Computed values

When BaGd<sub>2</sub>Se<sub>3</sub> in C2/m (+1.6% biaxial strain parallel to (100)) is calculated with DFT (r2SCAN), the magnetization M is 0.0 μ_B/atom.